With r2SCAN+rVV10, we obtain for the reaction OH* + Hacac → acac* + H2O (Hacac = acetylacetone (enol)) on OH-terminated a-WO$_3$ (4.1 OH/nm²) as a model for tungsten native oxide (1.46 nm² cell) (remark: one patch of a glass that a learned potential made; other bonds change too) a length of the new W-O bond in the product of 2.01 Å.

With r2SCAN+rVV10, we obtain for the reaction O-H* + O-WF5* → (O)2WF4* + HF (later ligand exchange; following O-H* + WF6 → O-WF5* + HF; the grafted W is bonded to one O of the surface) on amorphous SiO2 with 4.1 OH per nm² (1.45 nm² cell) (remark: one patch of a glass that a learned potential made) a length of the new W-O bond in the product of 1.89 Å.